Computed values

At the rev-vdW-DF2//r2SCAN+rVV10 level, the reaction O(surface) + F2(g) → 2 F(surface) + 1/2 O2(g) on F-modified m-ZrO2(001) with 7.5 nm⁻² bridge-bonded F, after 2:1 F-for-O substitution of 2.8 O nm⁻² (1.07 nm² surface cell) (remark: not checked against measurements; a rebuilt layer, which a real surface needn't reach) shows a mean reaction energy (from zero up to this coverage) of -4.54 eV. According to r2SCAN+rVV10, the reaction HF(g) → F(surface) + 1/2 H2(g) on initially bare Ag(111), after adsorbing 3.5 F per nm² (0.86 nm² cell) (remark: this method missed its lab check) has a mean reaction energy (from zero up to this coverage) of -0.08 eV. According to RPA@PBEsol//r2SCAN+rVV10, the reaction HCl(g) → HCl(surface, split or whole) on α-quartz SiO2(10-10) with 7.6 vicinal silanols per nm², after adsorbing 6.1 HCl per nm² (1.31 nm² surface cell) (remark: not checked against measurements) has a mean reaction energy (from zero up to this coverage) of -0.22 eV. At the HSE06//r2SCAN+rVV10 level, the reaction O(g) → O(surface) on initially clean GaAs(110) after adsorption of 8.9 O atoms per nm² (1.35 nm² surface cell) (remark: r2SCAN+rVV10 missed its lab check on metals; a rebuilt layer, which a real surface needn't reach) shows a mean reaction energy (from zero up to this coverage) of -5.10 eV.